Simulation summary

At the r2SCAN level, rhombohedral Y8Si3PS4 (R-3m, no. 166) shows a resistivity × MFP, worst axis of 42.3 ×10⁻¹⁶ Ω m².
According to r2SCAN, Ho3Pt2Ga9 (Immm) has a resistivity × MFP, worst axis of 35.0 ×10⁻¹⁶ Ω m².
At the r2SCAN level, rhombohedral Co-Ni-Rh-Ir compound CoNiRhIr (R3m, no. 160) shows a resistivity × MFP, worst axis of 25.7 ×10⁻¹⁶ Ω m².
According to r2SCAN, rhombohedral La-In-Ga compound La4InGa2 (R-3m, no. 166) has a resistivity × MFP, worst axis of 24.0 ×10⁻¹⁶ Ω m².
At the r2SCAN level, tetragonal Dy-Au-Al compound DyAu2Al2 (P4/nmm, no. 129) shows a resistivity × MFP, worst axis of 18.5 ×10⁻¹⁶ Ω m².
According to r2SCAN, beta-MoGe2 has a resistivity × MFP, worst axis of 64.7 ×10⁻¹⁶ Ω m².
At the r2SCAN level, orthorhombic Hf-Pd-Pt compound Hf2PdPt3 (Pmc2_1, no. 26) shows a resistivity × MFP, worst axis of 47.0 ×10⁻¹⁶ Ω m².
According to r2SCAN, monoclinic Zr4Ni2S (zirconium nickel sulfide) (C2/m, no. 12) has a resistivity × MFP, worst axis of 27.8 ×10⁻¹⁶ Ω m².
At the r2SCAN level, orthorhombic Y-Ni-Zn compound Y2NiZn (Amm2, no. 38) shows a resistivity × MFP, worst axis of 21.4 ×10⁻¹⁶ Ω m².
According to r2SCAN, tetragonal RhYBN (P4/nmm, no. 129) has a resistivity × MFP, worst axis of 27.4 ×10⁻¹⁶ Ω m².
According to r2SCAN, tetragonal Cr-Pd-Sn compound CrPd14Sn (P4/mmm, no. 123) has a resistivity × MFP, worst axis of 11.2 ×10⁻¹⁶ Ω m² and a charge-current spin polarization Pj of -1 %.
At the r2SCAN level, orthorhombic Zr-Nb-Mo compound ZrNb2Mo2 (Cmcm, no. 63) shows a resistivity × MFP, worst axis of 10.0 ×10⁻¹⁶ Ω m².
At the r2SCAN level, monoclinic V-Cr-Al compound V4CrAl (C2/m, no. 12) shows a resistivity × MFP, worst axis of 30.2 ×10⁻¹⁶ Ω m².
At the r2SCAN level, tetragonal Ca2CuN2 (calcium copper nitride) (I4/mmm, no. 139) shows a resistivity × MFP, worst axis of 32.1 ×10⁻¹⁶ Ω m² and a charge-current spin polarization Pj of -86 %.
At the r2SCAN level, hexagonal Tc-Ir compound TcIr (P-6m2, no. 187) shows a resistivity × MFP, worst axis of 5.90 ×10⁻¹⁶ Ω m².
According to r2SCAN, monoclinic Ca-Pd-Bi compound CaPd3Bi3 (C2/m, no. 12) has a resistivity × MFP, worst axis of 36.4 ×10⁻¹⁶ Ω m².
According to r2SCAN, tetragonal Ti4NbN4 (titanium niobium nitride) (I4/m, no. 87) has a resistivity × MFP, worst axis of 23.5 ×10⁻¹⁶ Ω m².
According to r2SCAN, orthorhombic Zr-Co-Pt compound Zr6CoPt2 (Amm2, no. 38) has a resistivity × MFP, worst axis of 33.1 ×10⁻¹⁶ Ω m².
According to r2SCAN, orthorhombic Mg5Pd6As (magnesium palladium arsenide) (Cmmm, no. 65) has a resistivity × MFP, worst axis of 14.4 ×10⁻¹⁶ Ω m².
At the r2SCAN level, orthorhombic Mn3P2 (manganese phosphide) (Pnma, no. 62) shows a resistivity × MFP, worst axis of 56.4 ×10⁻¹⁶ Ω m².
At the r2SCAN level, orthorhombic Au-Pd-Ga compound Au2PdGa (Fmmm, no. 69) shows a resistivity × MFP, worst axis of 17.2 ×10⁻¹⁶ Ω m².
At the r2SCAN level, Au3GaAl2 (P21/m) shows a resistivity × MFP, worst axis of 23.6 ×10⁻¹⁶ Ω m².
According to r2SCAN, rhombohedral Pd-Pt-Bi compound Pd2PtBi4 (R-3m, no. 166) has a resistivity × MFP, worst axis of 14.2 ×10⁻¹⁶ Ω m².
At the r2SCAN level, monoclinic Sc4GeAsS2 (P2/m, no. 10) shows a resistivity × MFP, worst axis of 22.9 ×10⁻¹⁶ Ω m².